DFT results

1. Mn₂FeZn in P4/mmm: TASK DOS near EF (about ±0.2 eV) 0.615 states/eV per atom, avg. Fermi velocity vF 3.882 10⁵ m/s, electron spin polarization in an energy window around EF -50.72 %, maximum local spin moment 3.415 μB
2. BaSrTa2N2S4 in I4mm: DFT-LDA DOS near EF (about ±0.2 eV) 0.201 states/eV per atom
3. Ge₂SiC in P4̄m2, +2.25% [110] uniaxial strain: GFN1-xTB (tight binding) DOS near EF (about ±0.2 eV) 0.090 states/eV per atom, energy difference ΔE with respect to the unstrained lattice 2.675 meV/atom, uniaxial stress σ (positive in tension) 2.185 GPa
4. HfNbRuZn in I4/mmm, +1.12% [001]/[110] shear strain: GGA-PBEsol DOS near EF (about ±0.2 eV) 0.737 states/eV per atom, energy difference ΔE with respect to the unstrained lattice 0.387 meV/atom, shear stress component 0.687 GPa
5. Ba₂Au in P3̄m1, +3% [112̄0]/[0001] shear strain: HSE DOS near EF (about ±0.2 eV) 0.695 states/eV per atom, avg. Fermi velocity vF 4.905 10⁵ m/s, energy difference ΔE with respect to the unstrained lattice 0.608 meV/atom, shear stress component 0.125 GPa
6. SrCu₂GaSn in Imm2, at the lattice parameters of SrAg₂GaSn: HSE DOS near EF (about ±0.2 eV) 0.418 states/eV per atom
7. Ca₂AgAu in Amm2: HSEsol+SOC DOS near EF (about ±0.2 eV) 0.477 states/eV per atom, avg. Fermi velocity vF 5.916 10⁵ m/s
8. ordered Ti₀.₅Hf₀.₅N in R3̄m: GGA-PBEsol DOS near EF (about ±0.2 eV) 0.387 states/eV per atom, avg. Fermi velocity vF 6.660 10⁵ m/s, direction-averaged Drude plasma frequency 7.280 eV, ωp (basal plane) 7.492 eV, unscreened plasma frequency along c 6.836 eV, (ρλ)_avg over directions 7.133 10⁻¹⁶ Ω m²
9. Sc₂TiZn₃ in Cmmm: rev-vdW-DF2 DOS near EF (about ±0.2 eV) 0.965 states/eV per atom, electron spin polarization in an energy window around EF -7.14 %, maximum local spin moment 0.495 μB
10. L10 VPt, (001) biaxial strain, ε = +1%: GGA-PBEsol DOS near EF (about ±0.2 eV) 0.727 states/eV per atom, avg. Fermi velocity vF 4.325 10⁵ m/s, energy difference ΔE with respect to the unstrained lattice 4.838 meV/atom, mean biaxial stress (tension positive) 5.248 GPa
11. Cd2SnSiAs4 in I-42m, +3.6% uniaxial strain along [100]: BEEF-vdW DOS near EF (about ±0.2 eV) 0.153 states/eV per atom, energy difference ΔE with respect to the unstrained lattice 4.194 meV/atom, uniaxial stress σ (positive in tension) 1.452 GPa
12. MnPd2In in Fm-3m, +1.5% biaxial strain in the (001) plane, other dimensions held: r²SCAN DOS near EF (about ±0.2 eV) 0.414 states/eV per atom, avg. Fermi velocity vF 8.585 10⁵ m/s, electron spin polarization in an energy window around EF -16.77 %, maximum local spin moment 4.357 μB, energy difference ΔE with respect to the unstrained lattice 5.984 meV/atom, mean biaxial stress (tension positive) 3.820 GPa [observed: unstrained MnPd2In (cubic, Fm-3m): ordered moment 4.3 μB (for Mn, 4.2 K)]
13. MoCu2Au2 in P-3m1, on the lattice of MoPd2Au2: rev-vdW-DF2 DOS near EF (about ±0.2 eV) 0.568 states/eV per atom
14. NbMo7 in P4/mmm: HSE DOS near EF (about ±0.2 eV) 0.459 states/eV per atom
15. V₂Ir₃ in Immm, at a pressure of 12 GPa: GGA-PBEsol DOS near EF (about ±0.2 eV) 0.947 states/eV per atom
16. NbAu₄ in I4/m, -1.6% [001] uniaxial strain: SCAN DOS near EF (about ±0.2 eV) 0.868 states/eV per atom